DFT results

| compound | symmetry | system | functional | harmonic vibrational frequency (64-site supercell, single k-point) [1/cm] |
|---|---|---|---|---|
| diamond cubic Si | Fd-3m | vacancy of Si next to interstitial H, charge 0, Cs symmetry, local vibrational mode: the 3rd highest of 3, a bend or wag of H across its bond to Si | PBEsol at r²SCAN's lattice | 515 |